Within r2SCAN+rVV10, InAl3STe5 (Cm) is found to have an electron effective mass of 0.31 m_e.